DFT results

NbI<sub>4</sub> [#36] by r²SCAN+rVV10 -> electron mass (along b) 1.4 m_e, electron mass (along c) 1.6 m_e, electron mass (along a) 2.5 m_e
Sn<sub>2</sub>RhHf<sub>6</sub> [#189] by r²SCAN -> states at Fermi level with spin-orbit coupling 0.63 per eV per atom
Np<sub>3</sub>NaCs<sub>4</sub>O<sub>12</sub> [#71] by r²SCAN shifted to the HSE06 gap -> refractive index at long wavelengths 1.96, electronic permittivity 3.85, refractive index at 589 nm 2.01, birefringence at long wavelengths 0.028, birefringence at 589 nm 0.035, Abbe number 27
SnPdCu<sub>2</sub>Se<sub>4</sub> [#121] by r²SCAN -> colour CIELAB (L*) 56, colour CIELAB (a*) 10, colour CIELAB (b*) 3, colour CIELAB (C*) 11
FeTaHf [#107] by r²SCAN -> states at the Fermi level per eV per atom of its element (Hf 5d) 0.61, states at the Fermi level per eV per atom of its element (Ta 5d) 0.64, states at the Fermi level per eV per atom of its element (Fe 3d) 0.55
NiFe2I8 [C2/m] by r²SCAN+U+rVV10 -> sizes of spin moments (with spin-orbit coupling, Ni) 1.51 μB, sizes of spin moments (with spin-orbit coupling, Fe) 3.76 μB
CuPt<sub>5</sub>Mg<sub>4</sub> [#123] by r²SCAN -> states at the Fermi level 0.26 per eV per atom
Mn<sub>4</sub>NbSc [#160] by r²SCAN -> absorption of a small sphere in water (400 to 700 nm) 13 μm²/μm³, absorption of a small sphere in water (700 to 1350 nm) 4.4 μm²/μm³